Calculated properties

Compound & Symmetry & Functional & Remark & E$_{form}$ [eV per atom] \\
\hline
CrVPt2Cd2 & R3m & PET-OMat-S (machine-learned potential) & not the ground state & 0.18 \\
ordered NiZr$_{0.5}$Ti$_{0.5}$O$_{3}$ & R3 & LDA & doubtful: it includes the strain energy of another functional's geometry & -2.37 \\
ordered PbZr$_{0.5}$Ti$_{0.5}$O$_{3}$ & Amm2 & r2SCAN & - & -2.62 \\
Li4Mg2SiSn & Cmm2 & r2SCAN & doubtful: it includes the strain energy of another functional's geometry & -0.34 \\
ordered Ga$_{0.8}$Al$_{0.2}$P$_{0.2}$As$_{0.8}$ & R3m & r2SCAN & doubtful: it includes the strain energy of another functional's geometry & -0.50 \\
ThNi$_{2}$Ge$_{2}$ & I4/mmm & SevenNet-l3i5 (machine-learned potential) & - & -0.72 \\
Mn$_{3}$Fe$_{3}$Ga$_{2}$ & Amm2 & SevenNet-0 (machine-learned potential) & - & -0.07 \\
PtNiGeSi & Pmn21 & PBEsol & - & -0.53 \\
GaBP$_{2}$ & P$\bar{4}$m2 & r2SCAN+D4 & - & -0.28 \\
ScCu$_{2}$GaO$_{4}$ & C2/m & PBEsol & - & -1.89 \\
RbO$_{4}$I & F$\bar{4}$3m & MACE-MPA-0 (machine-learned potential) & - & -0.83 \\
Na$_{2}$GeO$_{2}$ & C2/c & MACE-MPA-0 (machine-learned potential) & - & -1.39 \\